Calculated properties

LaPtGa3 [I4mm]; N12; N(E) within ~0.2 eV of E_F 0.464 states/eV per atom
Ta3TiMo2 [P4/mmm]; HSE06; N(E) within ~0.2 eV of E_F 0.824 states/eV per atom